{"compound": "IrSi", "space_group": "Pnma", "system": "free-standing 1.66 nm thick (101) film, 24 atomic layers, both faces Ir-terminated and cut 0.21 Å above the next Si layer", "method": "PBEsol on rescaled r2SCAN geometries", "remark": "functionals differ widely on its moments", "density of states at the Fermi level [states/(eV atom)]": 0.419}
{"compound": "tungsten (W)", "space_group": "Im-3m", "system": "randomly distributed substitutional Ge on W sites, N_defects/N_sites = 6.0/100", "method": "r2SCAN on PBEsol geometries", "density of states at the Fermi level [states/(eV atom)]": 0.38}
{"compound": "tantalum (Ta)", "space_group": "Im-3m", "system": "randomly distributed substitutional Zn on Ta sites, N_defects/N_sites = 6.0/100", "method": "LDA on PBEsol geometries", "density of states at the Fermi level [states/(eV atom)]": 1.1}
{"compound": "zirconium nitride (ZrN)", "space_group": "Fm-3m", "system": "self-supporting film (orientation (100), thickness 0.23 nm), 1-atom-thick layer", "method": "r2SCAN", "remark": "magnetic here, unlike the bulk, perhaps spuriously; functionals differ widely on its moments; another spin state competes", "density of states at the Fermi level [states/(eV atom)]": 0.493}
{"compound": "rhodium (Rh)", "space_group": "Fm-3m", "system": "randomly distributed substitutional Pd on Rh sites, N_defects/N_sites = 5.8/100", "method": "PBEsol", "density of states at the Fermi level [states/(eV atom)]": 1.3}
{"compound": "cobalt (Co)", "space_group": "Fm-3m", "system": "unsupported Ø 0.87 nm nanowire with [110] axial orientation, made, 14 atoms/cell", "method": "PBEsol", "remark": "a lower magnetic state may have been missed", "density of states at the Fermi level [states/(eV atom)]": 0.689}
{"compound": "ditantalum silicide (Ta2Si)", "space_group": "I4/mcm", "system": "self-supporting film (orientation (100), thickness 1.03 nm), 10 atomic layers, symmetric Si termination", "method": "PBEsol + non-self-consistent spin-orbit coupling on rescaled r2SCAN geometries", "density of states at the Fermi level [states/(eV atom)]": 0.439}
{"compound": "W48N12O40 in the amorphous state", "system": "structure obtained by quenching the liquid", "method": "LDA on PBEsol geometries", "remark": "a learned potential made the glass", "density of states at the Fermi level [states/(eV atom)]": 0.35}
{"compound": "W36Si54C10 in the amorphous state", "system": "structure obtained by quenching the liquid", "method": "LDA on PBEsol geometries", "remark": "a learned potential made the glass", "density of states at the Fermi level [states/(eV atom)]": 0.39}
{"compound": "copper (Cu)", "space_group": "Fm-3m", "system": "randomly distributed substitutional Mo on Cu sites, 12.0 defects per 100 lattice sites, initialized ferromagnetically", "method": "PBEsol", "remark": "relaxed without spin", "density of states at the Fermi level [states/(eV atom)]": 0.50}
{"compound": "niobium phosphide (NbP)", "space_group": "I4_1md", "system": "self-supporting film (orientation (112), thickness 1.09 nm), 10 atomic layers thick, inequivalent surfaces, Nb-terminated top covered by an ordered chlorine overlayer at 3.4 atoms nm⁻²", "method": "PBEsol on rescaled r2SCAN geometries", "remark": "functionals differ widely on its moments", "density of states at the Fermi level (per atom of the conductor) [states/(eV atom)]": 0.487}
{"compound": "titanium trialuminide (Al3Ti)", "space_group": "I4/mmm", "system": "self-supporting film (orientation (101), thickness 1.13 nm), D0₂₂ structure, 13 atomic layers, Al-terminated on both faces with the cut 0.87 Å above the next Al layer", "method": "r2SCAN", "density of states at the Fermi level [states/(eV atom)]": 0.367}